Computed values

Q: What does DFT (PBEsol) give for a Ru(Ta)⁰ center in TaMnRuGa [No. 216] (32 atoms/cell)?
A: The density of states within about 0.4 eV of the Fermi energy is 0.877 states/eV per atom, the electron spin polarization in an energy window around E_F is -46.86 %, the net magnetic moment of the simulation cell (spin only) is 8.286 Bohr magnetons and the maximum spin magnetic moment on a single atom is 1.344 Bohr magnetons.